Simulation summary

* the second transition state in the aqueous oxidation of the Si-Si bond of Si(SiH3)(OH)2-SiH3 (a cluster model of silicon) by H2O2, 2 further explicit waters, etchant at 1 mol/L, multistep oxidation; at this point: H transfer: ωB97M-V/SMD//B3LYP-D4 WBI of the Si–Si bond to the leaving group 0.88, partial charge on the central Si from IAO population analysis 1.10 e, intrinsic atomic orbital (IAO) charge of the departing silicon 0.31 e
* the first intermediate in the aqueous oxidation of the Si-Si bond of SiF3-SiH2SiH3 (a cluster model of silicon) by H2O2, 3 further explicit waters, etchant at 1 mol/L, multistep oxidation; at this point: adduct: ωB97M-V/SMD//B3LYP-D4 WBI of the Si–Si bond to the leaving group 0.91, partial charge on the central Si from IAO population analysis 1.64 e, intrinsic atomic orbital (IAO) charge of the departing silicon 0.13 e, Wiberg bond order of the new Si–O bond 0.31
* third transition state in the aqueous cleavage of the Si-Si bond of SiF3-SiH2PH2 (a cluster model of phosphorus-doped silicon) by F⁻, 3 further explicit waters, etchant at 1 mol/L, associative path; at this point: Si-Si breaks and 2 H transfers: ωB97M-V/SMD//B3LYP-D4 WBI of the Si–Si bond to the leaving group 0.12, partial charge on the central Si from IAO population analysis 2.03 e, intrinsic atomic orbital (IAO) charge of the departing silicon -0.20 e
* second transition structure in the aqueous cleavage of the silicon-silicon bond of SiF3-SiH2OH (a cluster model of silicon) by HF2⁻, 3 further explicit waters, etchant at 1 mol/L, associative path; at this point: Si-F forms and H transfer: ωB97M-V/SMD//B3LYP-D4 WBI of the Si–Si bond to the leaving group 0.85, partial charge on the central Si from IAO population analysis 1.66 e, intrinsic atomic orbital (IAO) charge of the departing silicon 0.71 e, Wiberg bond index of the forming Si–F bond 0.15
* first intermediate in the aqueous cleavage of the Si-Si bond of SiHF-Si on an edge of a ten-atom cage cut from silicon and capped with H, as on a (100) face (a cluster model of silicon) by water (helped by NH3), 3 further explicit waters, etchant at 1 mol/L, associative path; at this point: adduct: ωB97M-V/SMD//B3LYP-D4 WBI of the Si–Si bond to the leaving group 0.75, partial charge on the central Si from IAO population analysis 0.97 e, intrinsic atomic orbital (IAO) charge of the departing silicon -0.11 e, Wiberg bond order of the new Si–O bond 0.69
* second transition state in the aqueous oxidation of the Si-Si bond of SiH(OSiH3)(SiH3)-SiH3 (a cluster model of silicon's native oxide) by H2SO5, 3 further explicit waters, etchant at 1 mol/L, its parts already together, multistep oxidation; at this point: Si-O forms, Si-Si breaks, O-O breaks and H transfer: ωB97M-V/SMD//B3LYP-D4 WBI of the Si–Si bond to the leaving group 0.79, partial charge on the central Si from IAO population analysis 0.78 e, intrinsic atomic orbital (IAO) charge of the departing silicon 0.39 e
* TS1 along the solution-phase (water) Si-Si bond-cleavage path of Si(SiH3)(OH)2-SiH3, a Si cluster model, by the F⁻ ion, no further explicit waters, etchant at 1 mol/L, associative path; at this point: Si-F forms: ωB97M-V/SMD//B3LYP-D4 WBI of the Si–Si bond to the leaving group 0.90, partial charge on the central Si from IAO population analysis 1.13 e, intrinsic atomic orbital (IAO) charge of the departing silicon 0.32 e, Wiberg bond index of the forming Si–F bond 0.14
* the first transition state in the aqueous oxidation of the Si-Si bond of SiF3-Si(SiH3)2GeH3 (a cluster model of SiGe) by peracetic acid, 3 further explicit waters, etchant at 1 mol/L, multistep oxidation; at this point: Si-O forms and H transfer: ωB97M-V/SMD//B3LYP-D4 WBI of the Si–Si bond to the leaving group 0.90, partial charge on the central Si from IAO population analysis 1.67 e, intrinsic atomic orbital (IAO) charge of the departing silicon -0.23 e, Wiberg bond index of the forming Si–O bond 0.28